DFT results

* amorphous Ga-Sn-Zn oxide (Ga:Sn:Zn = 1:2:4): HSE06 (remark: a learned potential made the glass; not checked against measurements) atomic contribution of Ga to the conduction-band edge state 5 %, atomic contribution of Sn to the conduction-band edge state 19 %, atomic contribution of Zn to the conduction-band edge state 25 %, atomic contribution of O to the conduction-band edge state 51 %